Simulation summary

[r2SCAN] GaCrCo2 [Fm-3m]: density ρ = 8.71 g cm⁻³, energy relative to the most stable decomposition products = 35 meV/atom, cohesive energy of the solid = 4.00 eV atom⁻¹, density of states at the Fermi level = 0.50 per eV per atom